First-principles data

At the PBE0-D3(BJ) level, the gas-phase reaction TaF4(NiPr2) → TaF4(NHiPr) + propene (remark: not checked against measurements) shows an enthalpy of activation at 298 K (one step) of 240.5 kJ mol⁻¹ and an entropy of activation at 298 K and 1 bar (one step) of 15 J/(mol K).
According to harmonic transition-state theory on RPBE//rev-vdW-DF2, the reaction NH* + O* → OH* + N* on Si-terminated MnP-type RhSi(011) (axes b < a < c) (remark: a lower minimum lies just before the saddle) has a log10 of the forward reaction rate per site in s⁻¹ at unit coverages and 200 °C of 13.0, a log10 of the forward reaction rate per site in s⁻¹ at unit coverages and 300 °C of 13.1 and a log10 of the forward reaction rate per site in s⁻¹ at unit coverages and 400 °C of 13.1.
At the PBEsol on HSE06 geometries level, substitutional fluorine on the oxygen site complexed with the zinc vacancy in zinc oxide (charge +1, spin 1, about Cs symmetry, nucleus: Zn with 4 O at 1.94 to 2.00 Å, 2.0 Å from the atom with the most spin, mean of 2 alike) (remark: the isotropic part lacks core polarization) shows a ⁶⁷Zn Fermi contact parameter a of -7.52 MHz and a ⁶⁷Zn dipolar hyperfine coupling T (A∥ = a_iso + 2T) of -0.93 MHz.
At the r2SCAN level, an In atom (bonded to 5 O at 2.08 to 2.32 Å) in amorphous indium gallium zinc oxide with an atomic ratio of In:Ga:Zn = 3:2:1 (quenched sample no. 1, free of defects) (remark: such values missed their lab check, which had only other elements; a learned potential made the glass) shows a C_Q(¹¹⁵In) of -291 MHz and an electric field gradient asymmetry parameter of 0.27.
At the RPBE//r2SCAN+rVV10 level, an inhibitor layer of acetic acid (bound by AcOH → C2H3O2* + ½ H2) on bare Ru(0001) (1.57 nm² cell) (remark: r2SCAN+rVV10 missed its lab check on layers' densities and losses) shows a ΔE_rxn per added molecule, 0 → 0.6 nm⁻² of -0.57 eV, a ΔE_rxn per added molecule, 0.6 → 1.3 nm⁻² of -0.46 eV, a ΔE_rxn per added molecule, 1.3 → 2.5 nm⁻² of -0.43 eV, a ΔE_rxn per added molecule, 2.5 → 3.2 nm⁻² of -0.38 eV, a ΔE_rxn per added molecule, 3.2 → 4.4 nm⁻² of -0.21 eV and a ΔE_rxn per added molecule, 4.4 → 5.1 nm⁻² of -0.35 eV.
At the r2SCAN-D4//PBE0-D3(BJ) level, gaseous IrF6 shows a broken-symmetry (BS) doublet energy referenced to the quartet of 44.0 kJ mol⁻¹.
At the LAK on r2SCAN geometries level, an O atom (bonded to 1 In and 3 Zn at 1.90 to 2.22 Å) in amorphous oxide of In and Zn in the atomic ratio 1:5 (quenched sample no. 1, free of defects) (remark: such values missed their lab check; a learned potential made the glass; the sign means little, as η is near 1) shows a NQCC C_Q for ¹⁷O of 2.80 MHz.
At the r2SCAN+rVV10 level, wurtzite-type Al0.75Sc0.25N containing O at 6.25% of anion sites and charge-balancing cation vacancies at 2.08% of cation sites ((0001) film, biaxial strain ε = -2%, one quasi-random cation arrangement in an Al35Sc12N45O3 cell) (remark: this method missed its lab check) shows an electromechanical coupling factor kt² of 7.9 %.
At the rev-vdW-DF2 level, an adatom of O on free-standing monolayer ZrNCl (β) (remark: one charge is never the lowest in HSE06 (negative U); such values missed their lab check) shows a (-1/-2) double acceptor level above the valence band of 2.04 eV, a (-1/-2) double acceptor level below the conduction band of -0.13 eV and a Fermi-level position of the -1/-2 charge-state transition, with the vacuum level as zero of -4.84 eV.
At the r2SCAN+rVV10 level, the reaction SiH2(g) + CH3* → CH2(SiH3)* (insertion in a surface bond) at a surface Si atom on 4H-SiC(0001) with H on all other sites (H on an adjacent Si, 0.98 nm² surface cell) (remark: not checked against measurements; a structure isn't fully relaxed) shows a pre-reaction adsorption energy, negative when bound of -0.35 eV and a product energy referenced to the separated reactants of -2.53 eV.
According to r2SCAN, a Ga atom (bonded to 4 O; 3.76 Å from the defect) at an O vacancy holding one H (charge -1; as H on metal; the missing O was bonded to 2 In and 1 Ga; nearest metals Ga at 1.7 Å, In at 1.9 Å, Ga at 3.3 Å, Zn at 3.6 Å and In at 3.7 Å) in low-density non-crystalline InGaZnO4 (mass density 4.75 g/cm³) (remark: not checked against measurements; a learned potential made the glass; it may ionize in a larger cell; metals trap two of the electrons, and in HSE06 such forms are almost never as stable as charge +1; without the cell's charged background, about 0.2 eV higher per unit of positive charge; with the core hole its sign may differ) has a ΔE_B(Ga 1s, initial state) with respect to the pristine-film Ga average of -0.14 eV and a Ga 1s binding energy shift without final-state effects, relative to the same atom in the absence of the defect of -0.18 eV.
According to HISS, N on O's site in amorphous In-Zn oxide (In:Zn = 1:2) (at an O site originally bonded to In at 2.11 Å, In at 2.13 Å, In at 2.26 Å, In at 2.32 Å) (remark: a learned potential made the glass; not checked against measurements, and a related check on crystals missed; a single hole may be bound too weakly; one site in one model; includes a lasting rearrangement of the glass) has a (+1/0) donor level below the conduction band of 0.37 eV and a (+1/0) donor level above the valence band of 2.57 eV.
According to r2SCAN, a free-standing (100) nanofilm (thickness 0.5 nm) of niobium phosphide [I41md] (3 atomic layers thick, [010] transport direction, T = 300 K) (remark: not checked against measurements; magnetic here, unlike the bulk, perhaps spuriously; functionals differ widely on its moments) has a Sharvin conductance per unit width of 3.07 G₀/nm, a Sharvin conductance per unit area of 0.473 ×10¹⁵ S/m², a ballistic conductance per area normalized to the bulk value of 7.84, a σ/σ_bulk (same constant τ) of 3.43 and a majority-spin fraction of the ballistic conductance of 71 %.
At the PW6B95-D3(BJ)//ωB97X-D3(BJ) level, the pre-reactive complex for the protonolysis reaction WCl6 + N2H4 → W(NH2NH)Cl5 + HCl in the gas phase (S = 0) (remark: not checked against measurements) shows a H(298 K) − ΣH(free reactants, 298 K) of -30.1 kJ mol⁻¹.
According to r2SCAN, Ru at the Σ3 (112)[1-10] symmetric tilt grain boundary (coherent twin) in bcc Mo (substituting for Mo, 2.74 solute atoms per nm²) has a smallest distance between an ruthenium atom and any molybdenum atom of 2.67 Å, a Bader charge on the ruthenium solute of -0.83 e and an expansion normal to the boundary relative to the clean boundary of -0.04 Å.
According to HSE06, V_O defect in the interface region of Si4O5N2 on Si(001) (0.4 Å from interface 2 in a-Si4O5N2, coordinated by 2 Si) (remark: one site in one model) has a net magnetic moment (spin only) in charge state 0 of 0.00 μ_B and a closest Si–Si distance across the vacancy at charge 0 of 2.56 Å.
At the transition-state theory on HSE06-D3(BJ)//r2SCAN+rVV10 level, the reaction [C6H13S]* + MoCl5 → Cl* + [C6H13S]MoCl4 at a full inhibitor layer of hexanethiol (bound by HexSH + OH* → C6H13S* + H2O; 4.5 per nm²), less one molecule per cell, on amorphous Al2O3 surface with an OH density of 7.2 nm⁻² (at a gas pressure of 10 Pa, in a 1.11 nm² simulation cell) (remark: not checked against measurements; a higher saddle may lie on the way; from a constrained structure, not a true saddle; in the adsorbed product the ligand only bridges to the surface; one patch of a glass that a learned potential made; the products lie above the transition state; the slab has a lower form; the top may be a constrained point on the way into the layer; with estimated vibrations) shows a log10 of the rate constant of the reverse reaction in s⁻¹ at 400 °C of 4.4.
According to LAK on r2SCAN geometries, a Ga atom (bonded to 5 O; 3.38 Å from the defect) at interstitial H (charge +1; as a hydroxyl; nearest metals Ga at 2.4 Å, Ga at 2.5 Å, Ga at 2.8 Å, Ga at 3.3 Å and Ga at 3.3 Å) in amorphous Ga2O3 (remark: such values missed their lab check; a learned potential made the glass; includes a lasting rearrangement of the glass) has a C_Q(⁷¹Ga) of -21.3 MHz.
At the PBEsol level, the band of the rock of PH2 bonded to Si (one mode per cell) at the reacting site after the step PH3(g) → PH2* + H* (at an adatom and the nearest rest atom (bare Si and bare Si)) on clean Si(111)-2×2 with adatoms (in-plane cell area of 1.5 nm²) (remark: not checked against measurements; the product may have lower forms) shows a per-cell infrared absorption intensity for light polarized normal to the surface of 0.0 km/mol.
At the RPBE on rescaled r2SCAN geometries level, a free-standing (100) nanofilm (thickness 1.75 nm) of tungsten [Im-3m] (11 atomic layers thick, [001] transport direction, T = 300 K) (remark: not checked against measurements) shows a ballistic conductance per unit width at E − E_F = -0.2 eV of 17.1 G₀/nm, a ballistic conductance per unit width at E − E_F = -0.1 eV of 15.5 G₀/nm, a ballistic conductance per unit width at E − E_F = +0.1 eV of 16.7 G₀/nm and a ballistic conductance per unit width at E − E_F = +0.2 eV of 16.4 G₀/nm.
According to RPBE + transition-state theory with a kT/h prefactor, a Ge2Si≡Si• center near the interface of HfO2/SiO2 with Si0.75Ge0.25(001) coherently strained to Si (0.6 Å into the Si0.75Ge0.25 from interface 4, the lower (001) face of Si0.75Ge0.25 against SiO2, total charge 0, reaction: Si-H → bare Si + H on a nearby anion) (remark: one path at one site in one model; the products have a lower arrangement; the same calculation in HSE06 missed its lab check) has a log10 of the ZPE-corrected reverse rate constant in s⁻¹ at 125 °C of 8.6 and a log10 of the ZPE-corrected reverse rate constant in s⁻¹ at 400 °C of 10.6.
At the r2SCAN level, an In atom (bonded to 5 O; to 6 O without the defect; 2.57 Å from the defect) at an O vacancy (charge +2; the missing O was bonded to 1 In and 3 Zn; nearest metals Zn at 2.0 Å, Zn at 2.2 Å, Zn at 2.5 Å, In at 2.6 Å and Zn at 3.4 Å) in amorphous oxide of In and Zn in the atomic ratio 1:1 (remark: such values missed their lab check, which had only other elements; a learned potential made the glass) shows a C_Q(¹¹⁵In) of 189 MHz and an electric field gradient asymmetry parameter of 0.24.
At the r2SCAN level, the P21/c monoclinic phase of Hf0.5Zr0.5O2 with Er dopants at 18.8% of cation sites and charge-neutralizing O vacancies at 4.69% of sites (fully relaxed, single Hf13Zr13Er6O61 SQS) (remark: not checked against measurements; 4f levels left out) shows a computed VBM–CBM gap (counting any defect levels) of 4.11 eV.
According to DD-RSH-CAM, Pt on Zr's site in ZrO2 [P42/nmc] has a shortest Pt–O bond length, q = +6 of 1.92 Å, a displacement of Pt from the lattice site in charge state +6 of 0.37 Å, a shortest Pt–O bond length, q = +5 of 1.92 Å, a displacement of Pt from the lattice site in charge state +5 of 0.39 Å, a shortest Pt–O bond length, q = +4 of 1.92 Å and a displacement of Pt from the lattice site in charge state +4 of 0.40 Å.